Computed values

PBEsol predicts that the (10-11) surface of Ta2Mo5 (R-3m) (11.4 Å film) has a γ_surf of 3.54 J m-2.
PBEsol gives CaPtAl2 (R3m) a Debye temperature Θ_D from the average sound velocity of 328.3 K.
HSE12+SOC gives niobium oxide arsenate (NbAsO5) (No. 85) a computed E_g of 5.70 eV.
r2SCAN+SOC gives a neutral Sc vacancy defect (Vac_Sc) in LaScGa6 (No. 123) (supercell of 32 atoms) a density of electronic states g(E) within roughly 0.4 eV on either side of the Fermi level of 0.440 states/eV per atom.
r2SCAN+rVV10 gives CaNiRuGe2 (No. 119) a volume of 16.9 Å^3/atom.
HSE12 gives the (100) surface of LaCoAl (P21/c) (9.4 Å film) a workfunction of 2.57 eV.
HISS gives a (001)-oriented slab of iron arsenide (FeAs) (~9 Å thick, outermost As replaced by Sb) a density of electronic states g(E) within roughly 0.2 eV on either side of the Fermi level of 0.157 states/eV per atom, a DOS spin polarization near E_F of 66.44 % and a max. atomic spin moment m_s of 2.970 Bohr magnetons.
r2SCAN+D3(BJ) gives a 2D sheet of PbZnTe2 (No. 160) (thickness of 2 layers) a cleavage energy of 0.27 J m-2.
PBEsol predicts that a S atom occupying an O lattice site (S_O) (site 3 of 6) in α-CuI2O6 (1 in every 24 substituted) has a total spin magnetic moment of the cell of 4 Bohr magnetons and a max. atomic spin moment m_s of 0.608 Bohr magnetons.
HSE06 predicts that a Pt atom occupying a Pd lattice site (Pt_Pd) in a sheet of FePd2O6 (1 in every 8 substituted) (remark: doubtful: the result may owe much to the strain of another method's geometry) has a density of electronic states g(E) within roughly 0.4 eV on either side of the Fermi level of 0.006 states/eV per atom, a total spin magnetic moment of the cell of 8 Bohr magnetons and a max. atomic spin moment m_s of 3.003 Bohr magnetons.
Experimentally, In0.5Ga0.5As (alloy, F-43m) has a band gap of 0.72 eV (polycrystal, 300 K, direct, n = 5e16 to 2.5e18 cm-3, photoconductivity). HSE06 predicts that a neutral As-on-Ga antisite defect (As_Ga) in ordered In0.5Ga0.5As (No. 26) (supercell of 32 atoms) has a computed largest energy gap near the Fermi level of 0.359 eV and a computed ε(lowest unoccupied) − ε(highest occupied) of 0.359 eV.
r2SCAN+SOC predicts that the (010) surface of ZrTi4Ir (C2/m) (9.0 Å film) has a computed E_g of 0.00 eV.
PBEsol+DMFT predicts that Co3Cu4Ni (No. 6) has a maximum PM-phase persistent d-shell moment of 1.233 Bohr magnetons, a largest instantaneous d-shell moment m_inst of 1.703 Bohr magnetons and a quasiparticle mass enhancement of 3.013.
HSE06 gives Nb8Sn (No. 139) a computed E_g of 0.00 eV.
PBEsol+D3(BJ) gives K2LiInAs2 (1 1 0) (No. 64) (4.9 Å slab) an EA of 2.26 eV.
r2SCAN+D3(BJ)-ATM predicts that MgBeSe2 (0 1 0) (No. 8) (5.8 Å slab) has an EA of 3.25 eV.